Computed values

r2SCAN run on CoPdNi2 (100) surface (I-4m2, tetragonal), 3.6 Å thick film (remark: doubtful: it includes the strain energy of another functional's geometry) finished: surface energy σ = 2.04 J m⁻²
r2SCAN run on Sr2AuAl (R3m, rhombohedral), neutral vacant Sr site (site 2 of 2), supercell of 52 atoms finished: average DOS within approximately ±0.4 eV of the Fermi level = 0.780 states/eV per atom
MACE-MPA-0 (machine-learned potential) run on ZrFe3B2 (P6/mmm, hexagonal) finished: mean atomic volume = 10.7 Å³/atom
r2SCAN run on La2Ag2Al3 (C2/m, monoclinic), Pb at the Al position (5-fold site), on 1 of 12 sublattice sites finished: energy of substitution = 0.13 eV
HSE12s run on Ga2AlP3 (Cm, monoclinic), neutral vacant P site (site 3 of 6), supercell of 36 atoms (remark: doubtful: a missing or small moment may come from starting with too little spin, or none) finished: calculated largest eigenvalue gap in the neighborhood of the Fermi level = 1.513 eV, calculated energy gap between occupied and unoccupied states = 0.000 eV, net μ_spin per cell = 0.000 μB, largest local magnetic moment (spin contribution) = 0.000 μB
PBEsol run on HfNb3V2N6 (P3m1, trigonal), Pb at the Hf position, on 1 of 4 sublattice sites finished: average DOS within approximately ±0.4 eV of the Fermi level = 0.352 states/eV per atom
rigid-ion Morse (force field) run on Sr4SiGeO8 (Pc) finished: mean atomic volume = 15.1 Å³/atom
HSE06+D3(BJ) run on Hf3Zr2S6Te4 (Cm, monoclinic) (remark: doubtful: it includes the strain energy of another functional's geometry) finished: E_form = -1.47 eV atom⁻¹
HSE06 run on TaRhCu4 (F-43m, cubic) finished: average DOS within approximately ±0.4 eV of the Fermi level = 0.219 states/eV per atom, GH = 73.08 GPa, Hill-averaged Young's modulus = 195.5 GPa, stiffness matrix element C11 = 330.0 GPa, stiffness matrix element C12 = 135.9 GPa, stiffness matrix element C44 = 60.37 GPa
PBEsol run on BaVF6 (11-20) surface (R-3m, rhombohedral), 7.4 Å thick film finished: net magnetization = 0.12 μB/atom
SG4 run on Sr2AlO4 (001) surface (I4/mmm, tetragonal), 12.4 Å thick film (remark: doubtful: it includes the strain energy of another functional's geometry) finished: surface energy σ = 0.58 J m⁻²
r²SCAN+D3(BJ) run on VMo2TaS8 (Pmm2, orthorhombic), Bi at the Mo position (site 2 of 2), on 1 of 4 sublattice sites finished: energy of substitution = 5.28 eV